First-principles data

We ran r2SCAN on Nb3Mn5Co3Zn (P3m1) (remark: doubtful) and found that its second-order elastic constant C13 is 63.39 GPa, its second-order elastic constant C33 is 250.8 GPa, its second-order elastic constant C44 is 38.96 GPa, its maximum spin magnetic moment on a single atom is 2.780 μB, its Poisson's ratio (Hill) is 0.293 and its isotropic aggregate VP is 4.847 km s⁻¹.
When LiIn3As2S2 (P-4m2) is calculated with PBEsol, the second-order elastic constant C13 is 36.14 GPa, the second-order elastic constant C33 is 49.03 GPa, the second-order elastic constant C44 is 27.57 GPa, the Poisson's ratio (Hill) is 0.300, the isotropic aggregate VP is 3.982 km s⁻¹ and the isotropic aggregate VS is 2.129 km s⁻¹.
When Pb4CdS2Se3 (R-3m) (using the Pb4MgS2Se3 cell parameters) is calculated with HSE06, the second-order elastic constant C13 is 46.54 GPa, the second-order elastic constant C33 is 89.03 GPa, the second-order elastic constant C44 is 32.27 GPa, the Poisson's ratio (Hill) is 0.315, the isotropic aggregate VP is 3.494 km s⁻¹ and the isotropic aggregate VS is 1.816 km s⁻¹.
When Fe4IrCoSi2 (P-4m2) is calculated with PBEsol, the second-order elastic constant C13 is 221.1 GPa, the second-order elastic constant C33 is 310.6 GPa, the second-order elastic constant C44 is 138.3 GPa, the maximum spin magnetic moment on a single atom is 2.699 μB, the Poisson's ratio (Hill) is 0.333 and the isotropic aggregate VP is 6.178 km s⁻¹.
We ran PBEsol on Rb2KNbO4 (I-42m) and found that its second-order elastic constant C13 is 28.17 GPa, its second-order elastic constant C33 is 51.85 GPa, its second-order elastic constant C44 is 9.16 GPa, its Poisson's ratio (Hill) is 0.371, its isotropic aggregate VP is 3.653 km s⁻¹ and its isotropic aggregate VS is 1.654 km s⁻¹.
When Gd2Rh3Al (R-3m) is calculated with PBEsol, the second-order elastic constant C13 is 99.66 GPa, the second-order elastic constant C33 is 245.4 GPa, the second-order elastic constant C44 is 29.06 GPa, the maximum spin magnetic moment on a single atom is 6.936 μB, the Poisson's ratio (Hill) is 0.337 and the isotropic aggregate VP is 4.484 km s⁻¹.
We ran PBEsol on CoAl2 (I4/mmm) and found that its second-order elastic constant C13 is 118.0 GPa, its second-order elastic constant C33 is 215.6 GPa, its second-order elastic constant C44 is 149.9 GPa and its Poisson's ratio (Hill) is 0.303.
When Y2CrPt3Si4 (P-4m2) is calculated with r2SCAN, the second-order elastic constant C13 is 125.1 GPa, the second-order elastic constant C33 is 220.3 GPa, the second-order elastic constant C44 is 76.21 GPa, the maximum spin magnetic moment on a single atom is 2.856 μB, the Poisson's ratio (Hill) is 0.315 and the isotropic aggregate VP is 5.137 km s⁻¹.